F atom transfer from adsorbed SiFI3 to the Si-terminated TaSi2(10-12) surface, leaving SiI3* by RPBE//rev-vdW-DF2 (remark: not checked against measurements) -> reaction energy (each species adsorbed separately) -0.66 eV